Simulation summary

r²SCAN+rVV10 run on MeCHO adsorbed on dried amorphous SiO2, with strained, exposed Si and 1.4 free OH per nm², non-dissociative adsorption, θ = 0.69 nm⁻² (remark: one small patch, and a learned potential made the glass; the surface is metastable, as it has a lower form; at best metastable, as a reacted form is lower in r2SCAN+rVV10) finished: net Bader charge of the adsorbate = 0.03 e, adsorption-induced change in vacuum level, ΔE_vac = -1.02 eV
r²SCAN+rVV10 run on EtNH2 adsorbed on bare Ru(0001), non-dissociative adsorption, θ = 0.99 nm⁻² finished: net Bader charge of the adsorbate = 0.12 e, work function change upon adsorption = -1.10 eV
rev-vdW-DF2 run on Mo(C6H6)2 on H-precovered Mo(110) (4.6 H/nm²), lateral cell area: 1.75 nm² finished: net Bader charge of the adsorbate = -0.62 e, adsorption-induced work function change = -0.93 eV, highest unscaled harmonic adsorbate frequency ω_max = 3099 cm^-1
rev-vdW-DF2 run on Si2H6 on Si-precovered Rh(111) (9.9 Si/nm²), lateral cell area: 1.01 nm² finished: net Bader charge of the adsorbate = -0.04 e, adsorption-induced work function change = -0.10 eV, highest unscaled harmonic adsorbate frequency ω_max = 2155 cm^-1